| compound | symmetry | functional | remark | result |
|---|---|---|---|---|
| C8H12CdN10O2 | Cc, No. 9 | r²SCAN+rVV10 shifted to the HSE06 gap | - | direct-transition absorption onset at α = 1 × 10⁴ cm⁻¹ 5.76 eV; calculated absorption onset energy minus bandgap 0.07 eV; direct-transition absorption onset at α = 10 × 10⁴ cm⁻¹ 5.77 eV; direct contribution to the absorption coefficient at 589 nm 0.00 per μm; η_max of an ideal 0.5 μm thick solar cell (direct transitions only) 0.0 % |
| Bi1 In6 Mg1 | C2/m, No. 12 | r2SCAN | - | colour parameter L* 91; redness (a*) 0.00; color parameter b* 0.00; CIELAB chroma C* 1 |
| InS | Immm | r²SCAN+rVV10 | - | B/G 2.23; longitudinal wave speed cL 3.80 km s⁻¹; shear-wave speed cs 2.01 km s⁻¹; average sound velocity 2.25 km s⁻¹; θD 226 K; minimum lattice contribution to the thermal conductivity 0.50 W/m·K |
| InGaTeO6 | P-31c | r²SCAN shifted to the HSE06 gap | - | zero-frequency electronic refractive index 1.93; high-frequency dielectric constant 3.71; refractive index n (λ = 589 nm) 1.96; long-wavelength birefringence 0.049; optical anisotropy Δn (589 nm) 0.047; Abbe number 35 |
| Ba5Re3O15Br | P63cm | r²SCAN shifted to the HSE06 gap | - | direct-transition absorption onset at α = 1 × 10⁴ cm⁻¹ 4.09 eV; calculated absorption onset energy minus bandgap 0.06 eV; direct-transition absorption onset at α = 10 × 10⁴ cm⁻¹ 4.69 eV; direct contribution to the absorption coefficient at 589 nm 0.00 per μm; η_max of an ideal 0.5 μm thick solar cell (direct transitions only) 0.0 % |
| CaFeGaO4 | Cmcm | r²SCAN+U | - | occupation n_2p per O atom 5.1; DOS-weighted average of E − E_VBM over occupied O 2p states -2.02 eV |
| O6 Sc3 Zr1 | P21/m, No. 11 | r2SCAN | - | shear modulus G 94.8 GPa; elastic modulus 246 GPa; Poisson's ratio (μ) 0.30; ρ_calc 4.83 g/cm3; bulk modulus (K) 200 GPa; universal elastic anisotropy (AU) 0.28 |
| Y2ScInC | P4/mmm | r2SCAN | metallic, and in good metals electrons carry most of the heat | B/G 1.20; longitudinal wave speed cL 5.98 km s⁻¹; shear-wave speed cs 3.75 km s⁻¹; average sound velocity 4.13 km s⁻¹; θD 438 K; minimum lattice contribution to the thermal conductivity 0.95 W/m·K |
| Ag2 Cd1 Se2 Si1 Te2 | Fmm2, No. 42 | r²SCAN+rVV10 | - | electron effective mass along a 0.11 m0; electron effective mass me* along the b direction 0.11 m0; electron mass parallel to the c-axis 0.14 m0 |
| Ag3 As11 | Cm, No. 8 | r²SCAN+rVV10 | - | shear modulus G 21.9 GPa; elastic modulus 56.7 GPa; Poisson's ratio (μ) 0.30; ρ_calc 5.57 g/cm3; bulk modulus (K) 45.1 GPa; universal elastic anisotropy (AU) 0.70 |
| Cd1 O11 P4 | P-1, No. 2 | r²SCAN shifted to the HSE06 gap | - | zero-frequency electronic refractive index 1.58; high-frequency dielectric constant 2.49; refractive index n (λ = 589 nm) 1.59; long-wavelength birefringence 0.019; optical anisotropy Δn (589 nm) 0.020; Abbe number 77 |
| Cs6PbCl8 | R-3 | r²SCAN+rVV10 shifted to the HSE06 gap | - | direct-transition absorption onset at α = 1 × 10⁴ cm⁻¹ 5.45 eV; calculated absorption onset energy minus bandgap 0.00 eV; direct-transition absorption onset at α = 10 × 10⁴ cm⁻¹ 5.52 eV; direct contribution to the absorption coefficient at 589 nm 0.00 per μm; η_max of an ideal 0.5 μm thick solar cell (direct transitions only) 0.0 % |
| Fe2 Pd6 Pt1 | P21/c, No. 14 | r2SCAN | - | resistivity × MFP, worst axis 24.3 ×10⁻¹⁶ Ω m²; current spin polarization 60 % |
| K3YIr2O9 | P63/mmc | r2SCAN | - | Ir-site μ_spin magnitude (incl. SOC) 0.89 μB |
| MgRu2Zn | P4mm | r2SCAN | - | E_form -0.05 eV/atom |
| Au1 Pd2 Zn2 | P4/mbm, No. 127 | r2SCAN | - | N(EF) with SOC 0.29 per eV per atom |